amorphous InGaZnO4 (cooled at 3 K/ps), O atom (neighbours Ga at 1.85 Å (which has 4 O), Ga at 1.88 Å (5 O), Zn at 1.94 Å (4 O)), defect-free, quenched sample 1, 1 eV broadening, energy scale calibrated to ZnO's measured peak | LAK with a full core hole on r2SCAN geometries (remark: such values missed their lab check; a learned potential made the glass) | onset of the O K-edge absorption (where the cross-section reaches 0.25 Mb) 532.76 eV | centroid of the O K-edge absorption (over 528 to 548 eV) 538.46 eV | peak energy of the O K-edge absorption (1st of 2 peaks) 535.1 eV | peak energy of the O K-edge absorption (2nd of 2 peaks) 545.1 eV